Calculated properties

LiAl2AsSe2 (I-4m2) was studied in TASK, where its computed TASK lowest direct band gap minus fundamental band gap equals 0.08 eV.
Within PBEsol, the (210) face of HgZn10Tl (I41/amd) is found to have a γ_surf of 0.7 J/m2.
CdZn3BiSb7 (P21) was studied in r2SCAN+rVV10, where its bulk modulus K equals 44 GPa.
Mn3Co2 (I4/mmm) was studied in r2SCAN, where its net spin moment equals 0.0 Bohr magnetons per atom.
Within HSE06, PbFCl-type calcium hydride bromide is found to have a computed band gap of 5.2 eV.
Pt2TlBi3 (P-3m1) was studied in r2SCAN+rVV10, where its volume equals 26 Å^3/atom.
BaTa2Si4O14 (Pc) was studied in r2SCAN, where its net spin moment equals 0.0 Bohr magnetons per atom.
Within r2SCAN, Pt7Al3O6 (P-3m1) is found to have a ΔEf of -1.6 eV atom⁻¹.
The (110) surface of LaNiBi (F-43m) (no spin) was studied in r2SCAN, where its γ_surf equals 0.9 J/m2.
Zn3Ni13O16 (Pm-3n) was studied in r2SCAN+U, where its density ρ equals 6.81 g/cm^3 and its E_hull (compound itself excluded from the hull) equals 22 meV per atom.
CoSbSe (Pca21) was studied in HSE06, where its computed direct gap Eg^dir equals 1.28 eV.
As measured, AlSCl (orthorhombic) has a density of 1.87 g/cm³. Within r2SCAN, AlSCl (P213) is found to have a density ρ of 2.05 g/cm^3, an E_hull (compound itself excluded from the hull) of 24 meV per atom and a cohesive energy of 4.08 eV atom⁻¹.
Within G0W0 from r2SCAN, with spin-orbit coupling where it matters, at 300 K, Ag2HgGeTe2S2 (C2) is found to have a m*_DOS (holes, G0W0) of 0.49 m_0.
Within strained cells' stresses (r2SCAN), CdSb2 (Pna21) (temperature: 900, bands: hse06, carriers: electrons, doping: 19) is found to have a longitudinal elastic modulus (AMSET input) of 60 GPa.
Within r2SCAN+rVV10, ScZr7N8 (P-6m2) is found to have a net spin moment of 0.0 Bohr magnetons per atom.
Cu3In2GaO6 (P63/mcm) was studied in r2SCAN+U, where its density ρ equals 6.37 g/cm^3 and its E_hull (compound itself excluded from the hull) equals 20 meV per atom.